DFT results

Crystal  Theory  Hole mass (harmonic mean over directions) [m_e]
vacancy-ordered double perovskite Rb2SeBr6  TASK  2.252